[ωB97M-V/C-PCM//B3LYP-D4] hydrolytic cleavage in water, aided by H₃PO₄, of the silicon–fluorine bond of fluorinated SiO₂ modeled as a Si(OSiH₃)₃–F cluster, associative pathway, 3 additional explicit waters, etchant concentration 1 mol/L (remark: this method missed its lab check): overall free-energy barrier ΔG‡ (25 °C, largest climb from the reactants or any earlier minimum) = 81.8 kJ mol⁻¹, per-bond log10 TST rate (rate in s⁻¹) for 1 M etchant at T = 25 °C = -1.5
[DLPNO-CCSD(T)/CBS//B3LYP-D4 plus ωB97M-V/SMD solvation] Si-N bond scission by aqueous HCl in Si(NH₂)₃-NHSiH₃ (a model cluster for Si3N4), microsolvated by 3 additional waters, 1 M etchant with its components preassociated, direct no-adduct channel other than the lowest identified (remark: this method missed its lab check; ωB97M-V's Si-N barriers are far below those from measured etch rates): overall free-energy barrier ΔG‡ (25 °C, largest climb from the reactants or any earlier minimum) = 139.9 kJ mol⁻¹
[r2SCAN-D4/SMD//B3LYP-D4] aqueous oxidation of the Si-H bond of SiH-H on an edge of a ten-atom cage cut from silicon and capped with H, as on a (100) face (a cluster model of silicon) by HO2⁻, 3 extra explicit H2O, [etchant] = 1 M, multistep oxidation pathway (remark: this method missed its lab check): overall free-energy barrier ΔG‡ (25 °C, largest climb from the reactants or any earlier minimum) = 34.7 kJ mol⁻¹, per-bond log10 TST rate (rate in s⁻¹) for 1 M etchant at T = 25 °C = 6.7
[ωB97M-V/SMD//B3LYP-D4] aqueous cleavage of the Zn-O bond of Zn(OH)(H2O)2-OIn(OH)2(H2O) (a cluster model of an oxide of In, Ga, Zn or Sn, such as IGZO or ITO) by HF with H3O⁺, reactants plus 3 explicit H2O, preformed etchant complex conc. 1 M, incoming group attaches to the metal first (remark: this method missed its lab check; the metal has fewer neighbors than in many solids, so may react far more easily than its film; the metal may hold too few waters; ωB97M-V's barriers on metals are below measured ones; forms with a further bridge, which can be much lower, were left out): overall free-energy barrier ΔG‡ (25 °C, largest climb from the reactants or any earlier minimum) = 39.7 kJ mol⁻¹, log10(k_Eyring/s⁻¹) per bond at 25 °C with 1 mol/L pre-associated etchant = 5.8
[LC-ωPBE-D3(BJ)/SMD//B3LYP-D4] aqueous cleavage of the Si-N bond of SiH-NH at a corner of the cage Si4(NH)6, whose other corners bear H (a cluster model of silicon nitride) by water, neat H₂O, associative path, 3 added explicit H₂O (remark: this method missed its lab check; ωB97M-V's Si-N barriers are far below those from measured etch rates): overall free-energy barrier ΔG‡ (25 °C, largest climb from the reactants or any earlier minimum) = 76.5 kJ mol⁻¹, log10(k_Eyring/s⁻¹) per bond at 25 °C in pure water = -0.6
[PBE0-D3(BJ)/SMD//B3LYP-D4] aqueous oxidation of the Si-H bond of Si-H on the dimer of a nine-atom cage cut from Si(100) and capped with H (a cluster model of silicon) by HO2⁻, 3 extra explicit H2O, [etchant] = 1 M, multistep oxidation pathway (remark: this method missed its lab check): overall free-energy barrier ΔG‡ (25 °C, largest climb from the reactants or any earlier minimum) = 68.9 kJ mol⁻¹, per-bond log10 TST rate (rate in s⁻¹) for 1 M etchant at T = 25 °C = 0.7
[PBE0-D3(BJ)/SMD//B3LYP-D4] aqueous cleavage of the Si-O bond of Si(OH)2-O in the ring Si(OH)2O(Si(OH)2O)2 (a cluster model of strained SiO2) by HF2⁻, associative pathway, 3 additional explicit waters, etchant concentration 1 mol/L (remark: this method missed its lab check): overall free-energy barrier ΔG‡ (25 °C, largest climb from the reactants or any earlier minimum) = 53.9 kJ mol⁻¹, per-bond log10 TST rate (rate in s⁻¹) for 1 M etchant at T = 25 °C = 3.4
[PBE0-D3(BJ)/SMD//B3LYP-D4] the aqueous cleavage of the Si-Si bond of Si(OH)3-SiH3 (a cluster model of silicon) by HF, 3 further explicit waters, etchant at 1 mol/L, associative path (remark: this method missed its lab check): overall free-energy barrier ΔG‡ (25 °C, largest climb from the reactants or any earlier minimum) = 73.0 kJ mol⁻¹, per-bond log10 TST rate (rate in s⁻¹) for 1 M etchant at T = 25 °C = 0.0